HSE06 hybrid DFT run on Mg2CdZn3S6 (Cm, no. 8), neutral Cd_i center, calculated in a cell of 24 atoms finished: largest host-atom relaxation distance = 0.209 angstrom
r2SCAN meta-GGA run on Sc3SiC (Pm-3m, no. 221), neutral O_i center, calculated in a cell of 40 atoms finished: largest host-atom relaxation distance = 0.311 angstrom
r2SCAN meta-GGA run on CdZn6S7 (R3m), neutral H interstitial, 42-atom cell finished: largest host-atom relaxation distance = 0.509 angstrom
r2SCAN meta-GGA run on Ir3CuAl4 (P4/mmm, no. 123), neutral N_i center, calculated in a cell of 32 atoms finished: largest host-atom relaxation distance = 0.294 angstrom
GGA-PBEsol run on Sr2Au3Al4Sb (P-4m2), neutral H interstitial, 30-atom cell finished: largest host-atom relaxation distance = 0.113 angstrom
GGA-PBEsol run on EuNiGe3 (I4mm, no. 107), neutral Xe_i center, calculated in a cell of 25 atoms finished: largest host-atom relaxation distance = 2.900 angstrom
r2SCAN meta-GGA run on ScHf2Pt9 (P4/mmm, no. 123), neutral O_i center, calculated in a cell of 24 atoms finished: largest host-atom relaxation distance = 0.213 angstrom
r2SCAN meta-GGA run on double perovskite cesium sodium iron chloride, neutral Cs_i center, calculated in a cell of 30 atoms finished: largest host-atom relaxation distance = 1.542 angstrom